Calculated properties

[r²SCAN+rVV10] a free-standing (111) film of 5 cation layers cut from cubic (Fm-3m) HfO2, with 2 H2O taken up on each face per 44 Å² cell (remark: not checked against measurements; the film left that phase as it relaxed, and what it became depends on the search): mean cation–anion bond length in cation layer 1 (numbered from the surface, average of the two faces) = 2.113 angstrom, mean cation–anion bond length in cation layer 2 (numbered from the surface, average of the two faces) = 2.118 angstrom, mean cation–anion bond length in cation layer 3 (numbered from the surface, average of the two faces) = 2.120 angstrom